Computed values

Q: What does hybrid DFT (HSE06) give for a neutral Sb interstitial (Sb_i) in Ga6PSb5 in Pmm2 (24-atom simulation cell)?
A: The calculated gap between filled and empty levels is 0.000 eV.

Task: estimate the DFT (r2SCAN) result for SrAl2H2 in P-3m1.
Answer: calculated band gap 0.00 eV

Task: estimate the DFT (r2SCAN) result for Nb3Pd2Al3 in P-62m.
Answer: calculated band gap 0.00 eV

Task: estimate the PBEsol+DMFT result for the (001) surface of LaFeF6 in Fm-3m (4.3 Å film).
Answer: largest lasting moment of a d shell in the paramagnet 4.801 μB and largest instantaneous moment of a d shell 4.820 μB

Q: What does PET-MAD-S 1.6 (machine-learned potential) give for K2TlInAu4I8 in P222?
A: The shear modulus (Hill average) is 3.26 GPa, the Young's modulus (Hill average) is 8.87 GPa, the highest zone-centre vibration of the computed cell is 186.2 cm⁻¹, the Poisson's ratio (Hill average) is 0.360, the longitudinal speed of sound in a polycrystal is 1.592 km/s and the transverse speed of sound in a polycrystal is 0.744 km/s.

Q: What does DFT (LDA) give for a neutral missing Si atom (v_Si) in YSiO in R-3m (24-atom simulation cell)?
A: The net spin moment of the cell is 0.000 μB and the largest spin moment on one atom is 0.000 μB.

Q: What does mBEEF give for CdHg2Se3 in Cmc21?
A: The formation energy is -0.36 eV per atom.

Task: estimate the DFT (LDA) result for a neutral missing O atom (v_O) (4-fold site) in CdZnGeO4 in Cmcm (pure-element reservoirs, 28-atom supercell) (remark: doubtful: it includes the strain energy of another functional's geometry).
Answer: formation energy 4.02 eV